An O atom (bonded to 1 In and 2 Ga; 2.59 Å from the defect) at interstitial H (charge +1; as a hydroxyl; nearest metals Zn at 2.3 Å, Ga at 2.4 Å, In at 2.5 Å, In at 2.8 Å and Zn at 3.0 Å) in amorphous InGaZnO4 generated with a cooling rate of 3 K/ps was studied in r2SCAN (remark: such values missed their lab check; a learned potential made the glass; includes a lasting rearrangement of the glass), where its NQCC C_Q for ¹⁷O equals 5.78 MHz and its EFG tensor asymmetry equals 0.50.